transition-state theory on r²SCAN+rVV10 (no better than guessing on published processes) predicts that the initial uptake of SiH2I2 after the inhibitor aniline (100 Pa; a full layer wherever it stays) on bare W(110) versus amorphous Si<sub>3</sub>N<sub>4</sub> with 4.3 NH<sub>2</sub> and 4.3 NH per nm² (precursor supplied at 10 Pa) (remark: this method missed its lab check on sticking probabilities; first steps on ideal surfaces, not a film's selectivity; one patch of a glass that a learned potential made; the slab has a lower form; this approach missed its lab check on selectivity; uptake on W(110) may be too high) has a log10 of the uptake rate on W(110) over that on Si3N4 (250 °C) of 1.6, a log10 of the uptake rate on W(110) over that on Si3N4 (400 °C) of 2.5 and a log10 of the uptake rate on W(110) over that on Si3N4 (550 °C) of 3.1.